First-principles data

Calculations on BiI3 (space group R-3) with HSE06 yield a calculated layer band gap of 3.27 eV.